We ran DFT-r2SCAN on Hf3Co4Zn (R-3m) and found that its mean Co 2p3/2 core-level shift due to screening is -0.07 eV.